First-principles data

Formula, Case, Method, Remark, "Highest occupied level of the slab (before the step, relative to vacuum) [eV]", "Lowest unoccupied level of the slab (before the step, relative to vacuum) [eV]", "Change in the cell's outward dipole (at the transition state, from the surface before the step) [e Å]"
α-cristobalite SiO2(101) surface with 4.9 single silanol groups/nm², "reaction Y-O-H* + TiCl4 → Y-O-TiCl3* + HCl (next cycle's ligand exchange; following O-H* + YCp3 → O-Y(C5H5)2* + CpH and then O-Y(C5H5)2* + H2O → O-Y(C5H5)(OH)* + CpH and then O-Y(C5H5)(OH)* + H2O → O-Y(OH)2* + CpH; the grafted Y is bonded to three O and one OH of the surface), periodic cell with a 1.63 nm² cross section", r2SCAN+rVV10, "a surface group had already gained or lost an atom, unlike in the equation; the starting fragment isn't quite the equation's", -6.86, -1.23, -0.42